Crystal & System & Theory & Remark & Result \\
\hline
S segregant at the Ti-terminated Rh(111)/TiN(111) coincidence interface & one solute atom per 1.00 nm², matched at 16:13 surface cells, rotated by 13.9°, TiN strained by -0.4% and -0.4% & RPBE & not checked against measurements; an idealized interface, with no sites tried inside the TiN & segregation energy from a substitutional site in bulk Rh (negative if bound) (most stable site) -0.65 eV \\
SrTiO3 (perovskite, 8 f.u. cell, 1 La in place of Sr, 1 Al in place of Ti) & one quasi-random cell, stress-free, space group P1, pseudocubic axes a ≤ b ≤ c & r2SCAN+rVV10 & not checked against measurements; the cell is polar, so this may be a frozen ferroelectric's response; omits the quantum motion that keeps real SrTiO3 non-polar; includes local shifts around the defects & ionic polarization from formal charges 1.7 μC/cm² \\